crystal  system  theory  remark  result
gaseous Sn(NMe2)2⁻  doublet, anion of: bis(dimethylamido)tin  ωB97X-D3(BJ)  -  r(Sn-N) (center to ligand) 2.128 Å; N-Sn-N bond angle 91 deg
gas-phase ion-pair dissociation e⁻ + SiHBr → SiH⁺ + Br⁻ + e⁻  -  r2SCAN-D4//ωB97X-D3(BJ)  not checked against measurements  0 K thermochemical limit for the reaction 8.65 eV
previously adsorbate-free noncrystalline InGaZnO4 surface in which 12.0 oxygen atoms per nm² have been exchanged for sulfur  1.16 nm² supercell  r2SCAN+rVV10  a rebuilt layer, which a real surface needn't reach; one patch of a glass that a learned potential made; the slab may be too thin  mean net atomic charge (Bader) before modification, surface Ga that gains 1 added S neighbors 1.94 e; mean net atomic charge (Bader) after modification, surface Ga with 1 added S neighbors 1.82 e; pre-modification average Ga–O back-bond distance (bonds that remain unbroken) at surface Ga sites that bind 1 added S 1.900 Å; mean Ga–O back-bond length after modification, intact back bonds of surface Ga bonded to 1 added S 1.890 Å
a-InZnO (In:Zn = 5:1)  In atom (bonded to 6 O; 3.70 Å from the defect) at interstitial H (charge +1; as a hydroxyl; nearest metals In at 2.5 Å, In at 2.6 Å, In at 2.7 Å, In at 2.9 Å and In at 3.0 Å)  HSE06 on r2SCAN geometries  such values missed their lab check, which had only other elements; a learned potential made the glass  C_Q(¹¹⁵In) 220 MHz
polar orthorhombic (Pca21) HfO2 with Ca on 3.12% of the cation sites and compensating vacancies on 1.56% of the O sites  polar-phase (001) in-plane lattice, ε∥ = +3%, this phase in its lowest-energy epitaxial orientation, single quasirandom Hf31CaO63 supercell  r2SCAN+rVV10  not checked against measurements  smallest pseudocubic lattice constant 4.937 Å; intermediate pseudocubic lattice constant 5.172 Å; longest pseudocubic lattice parameter 5.392 Å
tin-doped o-Hf0.5Zr0.5O2 (Pbcn), dopant content 18.8% of cation sites  σ = 0, single SQS configuration, Hf13Zr13Sn6O64  r2SCAN+rVV10  -  Bader charge of Sn (average) 2.61 e; Bader charge of Hf (average) 2.74 e; Bader charge of Zr (average) 2.71 e; Bader charge of O (average) -1.35 e
loss of the cyclic C(CHCH3)CHCHCHCHCH ligand from adsorbed Mo(cyclo-C(CHCH3)CHCHCHCHCH) to the Mo(111) surface, leaving Mo*  -  r2SCAN+rVV10//rev-vdW-DF2  this method puts whole depositions too far uphill  surface reaction energy ΔE, each adsorbate in its own cell 0.22 eV
[MoO(O2)2(H2O)2](aq) + H2O2(aq) = [MoO(H2O2)(O2)2(H2O)](aq) + H2O  ligand, in any protonation state: peroxide  r2SCAN-D4/SMD//B3LYP-D4 with 12 explicit outer waters  not checked against measurements, and ωB97M-V/SMD's mean absolute error on binding constants is 1.8 log units  log Keq at 25 °C -2.5
O at the coincidence-site interface formed by Ru(0001) and 3C-SiC(111) with Si termination  one solute atom per 0.76 nm², with SiC strained 1.4% and 1.4% to fit a 4:3 surface-cell match at 30° rotation  RPBE  not checked against measurements; an idealized interface, with no sites tried inside the SiC  segregation energy at the most stable site, relative to an interstitial site in bulk Ru (negative = favorable segregation) -2.59 eV
Rh(CH3)F5 adsorbed on Rh(111)  -  RPBE//rev-vdW-DF2  the same calculation in rev-vdW-DF2 missed its lab check; some starts fell apart, so it may be short-lived  E_form using solid Rh and CH4, HF and H2 gases as references 3.97 eV
CH3N(CH)CH* on Ni(111)  -  rev-vdW-DF2  -  shortest C–Ni bond length between adsorbate and surface 1.88 Å; shortest N–Ni bond length between adsorbate and surface 2.24 Å; r_max(C–H), adsorbate-internal bonds 1.11 Å; r_max(C–N), adsorbate-internal bonds 1.47 Å
wurtzite Zn0.67Mg0.33O with Y on 4.17% of the cation sites and compensating vacancies on 2.08% of the cation sites  stress-free, one quasi-random Zn29Mg16Y2O48 cell, lowest unconstrained path found for polarization reversal in 48 formula units  r2SCAN+rVV10  -  V/N_cation at the transition state 22.98 Å³; c/a at the transition state 1.340; calculated E_gap (at the transition state) 2.1 eV